First-principles data

C6K2TaZr (Fm-3m), in the K2ZrTaO6 lattice by HSE06 hybrid DFT -> electronic density of states near the Fermi level (within about 0.2 eV) 0.468 states/eV per atom
VSn2PtS8 (P2/m), -3.6% uniaxial strain along [100] by HSE03 (remark: doubtful: the cells may be in different spin or electronic states, so their differences needn't come from the stated change) -> maximum local spin moment 1.116 Bohr magnetons
BiNb2Ni (P2_1/m), (010) biaxial strain, ε = +0.5% by HSE06 hybrid DFT -> electronic density of states near the Fermi level (within about 0.2 eV) 0.530 states/eV per atom, energy difference ΔE with respect to the unstrained lattice 0.333 meV/atom, mean in-plane stress σ∥ (positive = tensile) 0.484 GPa
Ag3BaO6Pb2 (C2/m) by MACE-MPA-0 (machine-learned potential) -> softest optical mode frequency at q = 0 (negative if unstable) -109.3 cm-1
ZnHgSSe (P3m1) by DFT (PBEsol) (remark: doubtful: the gap is so narrow that the bands may be inverted) -> mh* (harmonic average over directions) 0.081 m₀
AgAlSe4Ti (I-4), in the AgAlSnSe4 lattice by DFT (PBEsol) -> mh* (harmonic average over directions) 1.037 m₀
ZrNb2VN4 (P2/m), spins ferromagnetic by HSE06 hybrid DFT -> maximum local spin moment 2.127 Bohr magnetons
H3Se2 (P1), 4 GPa by rev-vdW-DF2 -> mh* (harmonic average over directions) 0.716 m₀
CdLi2S3SiTe (Cm) by HSE06 hybrid DFT -> CBM effective mass 0.26 m₀
Cd2Mg5S4Se3 (R3m) by PET-OMat-S (machine-learned potential) -> bulk modulus B0 50 GPa
CMn6 (P-31m) by DFT (PBEsol) -> ΔHf -0.06 eV per atom
CoFeNi4Pt2 (P-4m2) by PET-OMat-S (machine-learned potential) (remark: without LO-TO splitting) -> highest-frequency Γ mode without LO–TO splitting 247 cm-1
Hf2TiW3C2 (P3m1) by PET-OMat-S (machine-learned potential) -> second-order elastic constant C11 204.5 GPa, second-order elastic constant C12 221.6 GPa, second-order elastic constant C13 110.1 GPa, second-order elastic constant C33 312.0 GPa, second-order elastic constant C44 21.32 GPa
GeSiCSn (I212121), +2% uniaxial strain along [010] by mBEEF -> calculated direct band gap 1.119 eV
Ga2Se3 (P61), +1% biaxial strain in the (10-10) plane, other dimensions held by PET-OMat-S (machine-learned potential) -> energy difference ΔE with respect to the unstrained lattice 1.120 meV/atom, mean in-plane stress σ∥ (positive = tensile) 0.653 GPa
FeO6RuSr (P-31c) by mBEEF -> magnetization M 0.67 Bohr magnetons per atom